Computed values

The B_Al–Li_Al center in AlN (charge -1, spin 1/2, about C1 symmetry, nucleus: B with 4 N at 1.60 to 1.67 Å, part of the defect, 1.6 Å from the atom with the most spin) was studied in HSE (remark: in a test radical the isotropic part was over 25% off the all-electron value), where its principal ¹¹B hyperfine coupling constant of smallest magnitude equals -17.7 MHz, its intermediate-magnitude principal value of the ¹¹B hyperfine tensor equals -24.7 MHz, its largest-magnitude principal value of A(¹¹B) equals -25.9 MHz and its core-polarization correction to the ¹¹B Fermi-contact hyperfine coupling equals 2.06 MHz.
The Be_B–Be_B center in hexagonal BN (at the measured lattice, charge -1, spin 1/2, about C2 symmetry, nucleus: B with 3 N at 1.41 to 1.47 Å, 2.86 Å from the atom with the most spin, mean of 2 alike) was studied in HSE (remark: in a test radical the isotropic part was over 25% off the all-electron value), where its principal ¹¹B hyperfine coupling constant of smallest magnitude equals -1.86 MHz, its intermediate-magnitude principal value of the ¹¹B hyperfine tensor equals -3.41 MHz, its largest-magnitude principal value of A(¹¹B) equals -3.71 MHz and its core-polarization correction to the ¹¹B Fermi-contact hyperfine coupling equals -0.34 MHz.